Relaxed structures from a DFT study of F on C's site next to Mg on Si's site in SiC (P63mc)

They can include metastable forms and reference structures, such as a clean host or a free molecule. Learned potentials proposed many of the starting structures, and made any amorphous part.

A periodic cell (C79FMgSi79, charge +1), relaxed in r2SCAN:
160
Lattice="-6.1558 10.6621 0 7.6947 -2.6655 -10.0771 -12.3115 -5.3311 0" pbc="T T T"
Si -4.62 -2.674 -10.06
Si -1.51 -2.686 -10.066
Si 0.043 -0.009 -10.068
Si 4.601 2.648 -10.072
Si -1.522 2.711 -10.076
Si 1.554 2.67 -10.072
Si 3.053 5.331 -10.075
Si -6.338 -0.095 -10.007
Si -2.787 -0.155 -9.948
C -6.157 -5.328 -8.19
C -3.077 -5.331 -8.19
C -7.695 -2.665 -8.187
C -4.615 -2.665 -8.185
C -1.535 -2.667 -8.184
C 1.538 -2.671 -8.191
C 4.614 -2.665 -8.188
C -9.236 0.002 -8.189
C -6.153 0.005 -8.189
C -3.077 0.004 -8.172
C 0.004 0 -8.186
C 3.077 0 -8.19
C -10.778 2.666 -8.188
C -7.697 2.664 -8.191
C -1.534 2.665 -8.185
C 1.544 2.665 -8.185
C -6.153 5.323 -8.193
C -3.078 5.322 -8.192
C 0 5.329 -8.189
C -4.615 2.643 -8.028
Si -4.616 -6.218 -7.569
Si -6.159 -3.557 -7.559
Si -3.073 -3.561 -7.554
Si 0.008 -3.572 -7.557
Si 1.544 -0.897 -7.558
Si 4.614 -0.89 -7.568
Si -9.232 1.783 -7.567
Si 0.001 1.784 -7.553
Si 3.074 1.774 -7.554
Si -7.687 4.44 -7.562
Si -1.543 4.443 -7.558
Si 1.533 4.442 -7.557
Si -3.082 7.094 -7.571
Si -0.005 7.104 -7.57
Si -7.712 -0.893 -7.545
Si -4.621 -0.899 -7.549
Si -1.508 -0.906 -7.525
Si -6.146 1.801 -7.533
Si -3.084 1.808 -7.528
Si -4.616 4.417 -7.547
C -7.698 -6.216 -5.669
C -9.234 -3.554 -5.664
C -3.079 -3.554 -5.665
C -6.156 -3.544 -5.665
C -10.774 -0.887 -5.66
C -7.697 -0.885 -5.664
C -4.618 -0.88 -5.668
C -1.54 -0.891 -5.651
C 1.534 -0.892 -5.668
C -12.316 1.775 -5.669
C -9.233 1.777 -5.665
C 0.004 1.777 -5.66
C -10.774 4.448 -5.669
C -7.69 4.439 -5.667
C -1.54 4.442 -5.657
C -6.159 7.106 -5.662
C -3.088 7.104 -5.668
C -6.175 1.766 -5.638
C -3.058 1.768 -5.636
C -4.617 4.455 -5.643
Si -6.158 -5.314 -5.072
Si -10.767 2.663 -5.091
Si -1.557 7.99 -5.093
Si -7.7 -2.66 -5.04
Si -4.612 -2.657 -5.04
Si -1.538 -2.672 -5.032
Si -9.236 0 -5.041
Si -6.16 0.004 -5.028
Si -3.076 0.004 -5.025
Si 0.002 0.003 -5.034
Si 3.066 0 -5.048
Si -7.693 2.667 -5.034
Si -4.616 2.664 -5.049
Si -1.533 2.663 -5.028
Si 1.539 2.664 -5.036
Si -9.221 5.33 -5.048
Si -6.151 5.331 -5.034
Si -3.082 5.327 -5.037
Si -0.003 5.325 -5.044
Si -4.625 7.995 -5.043
C -9.251 -5.335 -3.17
C -7.697 -2.654 -3.168
C -4.617 -2.657 -3.168
C -9.236 0.008 -3.15
C -13.864 2.661 -3.16
C -4.617 2.665 -3.15
C -9.22 5.325 -3.168
C -4.619 7.995 -3.151
C -10.773 -2.664 -3.147
C -12.309 0.003 -3.144
C -6.157 -0.004 -3.145
C -3.08 -0.002 -3.144
C -0.007 0 -3.15
C -10.771 2.667 -3.149
C -7.699 2.667 -3.143
C -1.535 2.669 -3.141
C -6.153 5.331 -3.146
C -3.073 5.335 -3.145
C -12.315 5.352 -3.131
C -7.697 7.994 -3.146
Si -12.322 3.565 -2.884
Si -10.784 -4.443 -2.514
Si -7.748 -4.416 -2.507
Si -12.31 -1.781 -2.515
Si -9.233 -1.775 -2.518
Si -6.154 -1.783 -2.518
Si -3.079 -1.775 -2.511
Si -13.85 0.875 -2.527
Si -10.771 0.88 -2.531
Si -7.689 0.888 -2.52
Si -4.617 0.888 -2.517
Si -1.544 0.889 -2.516
Si -15.409 3.569 -2.533
Si -9.22 3.57 -2.534
Si -6.15 3.556 -2.523
Si -3.079 3.551 -2.522
Si -10.723 6.244 -2.506
Si -7.685 6.219 -2.511
Si -4.616 6.218 -2.519
Si -6.162 8.886 -2.52
C -14.017 6.3 -0.699
C -10.608 6.292 -0.698
C -10.816 -4.444 -0.622
C -12.313 -1.764 -0.621
C -9.249 -1.753 -0.626
C -6.154 -1.787 -0.628
C -13.845 0.891 -0.626
C -10.778 0.898 -0.627
C -7.689 0.889 -0.622
C -4.62 0.889 -0.623
C -1.549 0.9 -0.623
F -12.506 3.399 -0.58
C -15.392 3.563 -0.633
C -9.231 3.568 -0.631
C -6.147 3.559 -0.625
C -3.078 3.554 -0.625
C -7.653 6.215 -0.618
C -4.604 6.222 -0.623
C -9.221 8.911 -0.62
C -6.158 8.89 -0.626
Si -10.776 -2.666 -0.002
Si -7.708 -2.678 -0.015
Si -6.147 -0.017 -0.002
Si -3.078 0.008 -0.002
Si -0.021 0.006 -0.001
Si -4.615 2.658 0
Si -1.54 2.667 -0.002
Si -15.408 5.371 -0.008
Mg -12.316 5.38 -0.014
Si -10.753 7.984 -0.016
Si -7.697 7.997 -0.003

A periodic cell (C79FMgSi79, charge -1), relaxed in r2SCAN:
160
Lattice="-6.1558 10.6621 0 7.6947 -2.6655 -10.0771 -12.3115 -5.3311 0" pbc="T T T"
Si -4.619 -2.662 -10.064
Si -6.129 0.004 -10.059
Si -4.605 2.635 -10.056
Si -1.54 2.666 -10.057
Si -1.521 -2.679 -10.041
Si -3.078 0 -10.002
Si 0.02 -0.01 -10.038
C -6.171 -5.309 -8.225
C -3.065 -5.318 -8.221
C -7.708 -2.656 -8.198
C -4.619 -2.66 -8.18
C -1.529 -2.67 -8.16
C 1.532 -2.666 -8.194
C 4.596 -2.657 -8.225
C -9.24 0.001 -8.2
C -6.172 -0.008 -8.158
C 0.01 -0.007 -8.158
C 3.075 0.002 -8.193
C -10.782 2.674 -8.208
C -7.691 2.666 -8.202
C -4.616 2.679 -8.156
C -1.542 2.669 -8.167
C 1.534 2.667 -8.189
C -6.153 5.329 -8.188
C -3.079 5.326 -8.194
C -0.006 5.315 -8.222
C -3.058 -0.01 -8.12
Si -4.623 -6.169 -7.637
Si -3.081 -3.553 -7.552
Si -6.167 -3.532 -7.57
Si 4.615 -0.884 -7.57
Si -9.225 1.775 -7.597
Si -6.155 1.775 -7.551
Si 3.075 1.78 -7.56
Si -7.695 4.442 -7.568
Si -1.542 4.445 -7.552
Si 1.533 4.446 -7.567
Si -3.092 7.102 -7.575
Si -0.044 7.09 -7.638
Si 0.002 -3.562 -7.547
Si -7.704 -0.884 -7.549
Si -4.62 -0.884 -7.537
Si -1.531 -0.895 -7.521
Si 1.545 -0.894 -7.546
Si -3.081 1.778 -7.533
Si -0.002 1.777 -7.547
Si -4.617 4.442 -7.546
C -12.372 1.763 -5.779
C -10.79 4.505 -5.777
C -7.7 -6.214 -5.681
C -3.088 -3.567 -5.652
C -9.24 -3.548 -5.666
C -6.171 -3.519 -5.697
C -10.779 -0.878 -5.668
C -7.715 -0.871 -5.654
C 1.539 -0.891 -5.657
C -9.263 1.797 -5.679
C -6.171 1.779 -5.652
C -0.002 1.78 -5.654
C -7.703 4.439 -5.668
C -4.622 4.444 -5.654
C -1.533 4.458 -5.651
C -6.165 7.1 -5.657
C -3.108 7.101 -5.701
C -4.619 -0.884 -5.646
C -1.535 -0.898 -5.635
C -3.077 1.785 -5.642
Si -10.849 2.712 -5.432
Si -9.231 -5.33 -5.037
Si -6.173 -5.288 -5.046
Si -10.773 -2.658 -5.038
Si -7.703 -2.652 -5.036
Si -4.626 -2.665 -5.033
Si -1.548 -2.679 -5.028
Si -12.301 0.032 -5.04
Si -9.252 0.013 -5.032
Si -6.161 0 -5.033
Si -3.075 0.003 -5.029
Si 0.004 -0.002 -5.03
Si -7.707 2.673 -5.031
Si -4.623 2.668 -5.032
Si -1.535 2.68 -5.03
Si -9.253 5.305 -5.041
Si -6.161 5.326 -5.035
Si -3.084 5.339 -5.034
Si -4.626 7.99 -5.037
Si -1.583 7.992 -5.048
F -11.186 2.899 -3.843
C -9.234 -5.329 -3.154
C -10.769 -2.651 -3.151
C -7.707 -2.642 -3.151
C -14.003 2.584 -3.229
C -12.311 5.497 -3.227
C -4.656 7.993 -3.152
C -4.595 -2.655 -3.147
C -9.207 0.004 -3.145
C -6.138 -0.013 -3.146
C -3.061 0.012 -3.144
C 0 -0.002 -3.147
C -12.248 0.098 -3.139
C -7.669 2.639 -3.141
C -4.613 2.656 -3.147
C -1.518 2.696 -3.146
C -9.282 5.225 -3.142
C -6.167 5.314 -3.149
C -3.087 5.308 -3.149
C -7.718 7.965 -3.144
Si -10.764 -4.442 -2.527
Si -7.671 -4.434 -2.543
Si -9.224 -1.769 -2.521
Si -6.147 -1.79 -2.523
Si -3.078 -1.775 -2.524
Si -12.285 -1.722 -2.524
Si -13.862 0.919 -2.534
Si -7.663 0.869 -2.513
Si -4.608 0.884 -2.522
Si -1.524 0.906 -2.525
Si -15.394 3.529 -2.546
Si -6.147 3.543 -2.513
Mg -12.351 3.574 -2.49
Si -3.079 3.554 -2.526
Si -10.798 6.207 -2.533
Si -7.728 6.167 -2.522
Si -4.623 6.215 -2.527
Si -6.174 8.87 -2.526
Si -10.64 0.941 -2.389
Si -9.205 3.414 -2.388
C -10.766 -4.44 -0.634
C -12.304 -1.765 -0.632
C -9.217 -1.776 -0.627
C -6.149 -1.784 -0.625
C -13.846 0.891 -0.624
C -7.688 0.884 -0.614
C -4.619 0.889 -0.632
C -1.537 0.896 -0.634
C -15.379 3.547 -0.633
C -6.151 3.548 -0.618
C -3.082 3.559 -0.634
C -13.834 6.21 -0.631
C -10.768 6.208 -0.623
C -7.699 6.204 -0.631
C -4.621 6.218 -0.631
C -9.233 8.884 -0.631
C -6.158 8.882 -0.632
C -10.751 0.869 -0.533
C -9.204 3.546 -0.528
C -12.279 3.532 -0.434
Si -10.76 -2.657 -0.023
Si -7.684 -2.681 -0.005
Si -6.152 -0.007 -0.002
Si -3.083 0.003 -0.024
Si 0.003 0.002 -0.025
Si -4.613 2.665 -0.003
Si -1.542 2.679 -0.026
Si -15.375 5.324 -0.023
Si -6.157 5.327 -0.004
Si -3.076 5.341 -0.011
Si -10.77 7.981 -0.007
Si -7.697 7.983 -0.025
Si -4.608 7.997 -0.017
